DFT results

When Nb3Mo in P4/mmm is calculated with r2SCAN meta-GGA, the density of states within about 0.4 eV of the Fermi level is 1.102 states/eV per atom.
We ran MACE-MPA-0 (machine-learned potential) on In-site Nb in thortveitite-type indium digermanate (substitution level 1/6) and found that its substitution energy is -2.0 eV.
We ran TM on Cu-site Zr in Heusler TiCu2Al (substitution level 1/16) and found that its density of states within about 0.4 eV of the Fermi level is 0.546 states/eV per atom.
When CoPtNi3Al3(110) surface in #99 (t_film = 10.0 Å) is calculated with DFT-LDA, the work function is 5.0 eV.
When CeAl2Ge2 in #164 is calculated with HSEsol, the density of states within about 0.2 eV of the Fermi level is 0.687 states/eV per atom, the spin polarisation near the Fermi level is 66.38 % and the largest spin moment on one atom is 1.017 μB.
We ran r2SCAN+rVV10 on a sheet of SiTe in R-3m (3 layers) and found that its mean distance to the nearest neighbour is 2.672 Å, its height between the outermost atoms is 20.50 Å and its mean spacing of the layers is 8.006 Å.
We ran DFT (PBEsol) on the (110) surface of Hf2CuGa in Fm-3m (9.2 Å film) and found that its surface energy is 1.9 J/m2.
When Ba2CuZn(10-10) surface in #194 (t_film = 11.6 Å) is calculated with HSE06 hybrid DFT, the computed band gap is 0.0 eV.